First-principles data

[PBEsol] Ca4Hf3ZrTe12 [P-1]: Zr–neighbour distance averaged over the 6 closest atoms = 2.868 Å
[r2SCAN] Zr3SiO8 [P2/m, no. 10]: Zr–neighbour distance averaged over the 6 closest atoms = 2.093 Å
[PBE] ordered Hf0.25Zr0.25Ti0.5O2 [P2, no. 3]: Zr–neighbour distance averaged over the 6 closest atoms = 2.094 Å, Hf–neighbour distance averaged over the 6 closest atoms = 2.076 Å
[PBE] Ba2CaHfZr2O9 [Amm2, no. 38]: Zr–neighbour distance averaged over the 6 closest atoms = 2.110 Å